First-principles data

Al3Ga5N6As2 [#156], Ge-on-As substitution (Ge_As) (next to 4 Ga), 1 out of 6 by r2SCAN+SOC (remark: doubtful) -> substitution energy 0.3 eV
Cd2Cu2Cs2SeS3 [#8] by GW (G₀W₀@PBEsol) -> calculated band gap 3.0 eV
AgFr2SbCl6 [#225], neutral H interstitial defect (H_i), simulation box of 30 atoms by TM -> net spin moment of the cell 1 μB
Au4In3Sb [Pmm2] by r2SCAN+SOC -> density of states within about 0.4 eV of the Fermi level 0.324 states/eV per atom
Ga3InTe3S [#156], neutral missing Ga atom (v_Ga) (site 2 of 3), simulation box of 32 atoms by r2SCAN+D3(BJ) -> calculated widest gap near the Fermi level 0.361 eV, calculated gap between filled and empty levels 0.000 eV
HgAg2GeTe4 [#82] by PET-OMAD-S (machine-learned potential) -> shear modulus (Hill average) 13.38 GPa, Young's modulus (Hill average) 36.43 GPa, elastic constant C11 55.50 GPa, elastic constant C12 38.28 GPa, elastic constant C13 38.08 GPa, elastic constant C33 53.37 GPa
stannite silver zinc tin sulfide by r2SCAN -> volume 23 Å³/atom
ReB2-type WB2 [P63/mmc] by r2SCAN -> lattice constant a 2.927 Å, lattice constant c 7.727 Å
Zr3Sc2C4 [#12], Ta-on-Zr substitution (Ta_Zr) (6-fold site), 1 out of 9 by r2SCAN -> lattice constant a 11.01 Å, lattice constant b 3.310 Å, lattice constant c 8.193 Å, mean distance from the doped site to its 6 nearest neighbours 2.291 Å, change in volume per atom -1.851 %
V3Zr2Hf3N8 [#160], C-on-N substitution (C_N) (site 3 of 8), x_C = 4.17% by GAM (remark: doubtful: the cells may differ in a second way, such as a distortion that only some of them made, so their differences needn't come from the stated change) -> density of states within about 0.4 eV of the Fermi level 0.418 states/eV per atom, spin polarisation near the Fermi level 19.59 %, net spin moment of the cell 2.181 μB, largest spin moment on one atom 1.520 μB
PdNb2Zr2 [#139] by MACE-MPA-0 (machine-learned potential) -> energy of formation -0.3 eV/atom
HfZrMoZn [F-43m], (110) surface, 4.7 Å film by PBEsol -> density of states within about 0.2 eV of the Fermi level 1.344 states/eV per atom